Calculated properties

the aqueous oxidation of the Si-Si bond of SiF3-SiF3 (a cluster model of silicon) by peracetic acid, 3 further explicit waters, etchant at 1 mol/L, multistep oxidation
functional: ωB97M-V/SMD//B3LYP-D4
remark: this method missed its lab check
Gibbs energy of the fourth intermediate relative to the separated reactants (with the bond whole, 25 °C): -17.3 kJ/mol
Gibbs energy of the fifth transition state relative to the separated reactants (2 Si-O bonds form, Si-Si breaks and O-O breaks, 25 °C): -0.4 kJ/mol
Gibbs energy ΔG of the post-reactive complex relative to the reactants at infinite separation (25 °C): -598.7 kJ/mol

aqueous-phase oxidation of Ge(OH)F2-SiH3 (a model cluster for SiGe) with H2O2 at the Ge-Si bond, 3 further explicit waters, etchant at 1 mol/L, multistep oxidation
functional: ωB97M-V/SMD//B3LYP-D4
remark: this method missed its lab check
Gibbs energy of the fourth intermediate relative to the separated reactants (with the bond broken and nothing in its place, 25 °C): -52.8 kJ/mol
Gibbs energy ΔG of the post-reactive complex relative to the reactants at infinite separation (25 °C): -428.1 kJ/mol

aqueous hydrolysis of the B-N bond in the boron nitride cluster model B(NH2)(OH)-NHB(NH2)2, 3 further explicit waters, in pure water, associative path
functional: LC-ωPBE-D3(BJ)/SMD//B3LYP-D4
remark: this method missed its lab check
ΔG of adduct intermediate IM4 with respect to the separate reactants at 25 °C: 21.6 kJ/mol
Gibbs energy at 25 °C of the fifth transition state, in which the boron–nitrogen bond breaks, measured from the separate reactants: 41.1 kJ/mol
Gibbs energy ΔG of the post-reactive complex relative to the reactants at infinite separation (25 °C): -5.5 kJ/mol

Si–N bond cleavage in the silicon nitride cluster model Si(NH2)2(OH)-NHSiH3 by HF with acetic acid in aqueous solution, 3 further explicit waters, etchant at 1 mol/L, its parts already together, associative path
functional: PBE0-D3(BJ)/SMD//B3LYP-D4
remark: this method missed its lab check
ΔG of adduct intermediate IM4 with respect to the separate reactants at 25 °C: -67.0 kJ/mol
Gibbs free energy of the fifth transition state (2 H transfers) relative to the separated reactants at 25 °C: -49.3 kJ/mol
G_rel of the 5th intermediate (adduct, T = 25 °C, referenced to separated reactants): -85.3 kJ/mol
Gibbs energy of the sixth activated complex (Si-N cleavage) minus the summed Gibbs energies of the isolated reactants at 25 °C: -67.6 kJ/mol
Gibbs energy ΔG of the post-reactive complex relative to the reactants at infinite separation (25 °C): -107.0 kJ/mol